First-principles data

- hydroxylated α-cristobalite SiO2(101) (single silanols, 4.9 OH/nm²), reaction O-SiH2(NEt2)* + OH → O-SiH(NEt2)* + H2O (hydrogen abstraction by a radical; following O-H* + SiH2(NEt2)2 → O-SiH2(NEt2)* + HNEt2; the grafted Si is bonded to one O of the surface), 1.63 nm² surface cell: r²SCAN+rVV10 slab HOMO energy vs. vacuum before reaction -6.23 eV, pre-reaction slab LUMO (vs. vacuum) -1.05 eV, vacuum-aligned highest occupied eigenvalue of the slab in the final state without any gas-phase product -4.86 eV, slab LUMO energy relative to vacuum after the reaction step (any gaseous product removed) -2.55 eV